Simulation summary

At the r2SCAN level, GaAlSb₂ [C2/m] ((001)-plane biaxial strain: +2%, cell clamped out of plane) (remark: doubtful: the k-mesh, or the interpolation on it, may be too coarse) shows a D(E) averaged from about 0.2 eV below to about 0.2 eV above E_F of 0.342 states/eV per atom and an average Fermi velocity of 9.727 10⁵ m/s.
According to LDA (VWN), Hf₃S₄Se₂ [P3m1] has a CBM effective mass of 0.50 m₀.
At the PBEsol level, a two-dimensional crystal of CrBi₂S₂Te₂ shows a net spin moment of 0.6 μB per atom.
At the PBEsol level, Sn₂GeSi [P-4m2] (pressurized to 1.5 GPa) shows a V/N of 27 Å3/atom.
According to PBE, InGaNAs [Pmm2] has a V/N of 19 Å3/atom.
At the AM05 level, VS₂ [Pnnm] (remark: doubtful: it includes the strain energy of another functional's geometry) shows a relative energy E_rel (reference: P42/mnm structure) of -44.52 meV per atom.
According to PET-MAD-S 1.6+D3(BJ) (machine-learned potential), YCuTe2 [P3m1] (-1.2% biaxial strain in the (10-10) plane) (remark: without LO-TO splitting) has a maximum zone-center phonon frequency (no LO-TO splitting) of 194 1/cm.
According to PBE, InGaCdO₄ [R3m] (under +4.5% shear between [1-100] and [11-20]) has a harmonic average of the effective mass of holes over crystal directions of 0.900 m₀, a strain energy of 3.421 meV per atom and a shear stress component of 1.826 GPa.